Q: What does Meep, on r2SCAN give for Sc<sub>4</sub>MgHfOs<sub>4</sub> (space group P4/m, No. 83)?
A: The wire grid polariser extinction ratio (ER) at 365 nm is 35.3 dB and the wire-grid pass-axis transmission (365 nm) is 66 %.

Task: estimate the an index that was given by hand result for TiSiSe (space group P4/nmm, No. 129) (gap: HSE06, wavelength: 365, period: 100, width: 30, height: 150) (remark: with an index that was given by hand).
Answer: wire grid polariser extinction ratio (ER) at 365 nm 51.7 dB, wire-grid pass-axis transmission (365 nm) 58 %, real part of the film's complex refractive index at 365 nm 4.01 and imaginary refractive index k of the film at 365 nm 2.25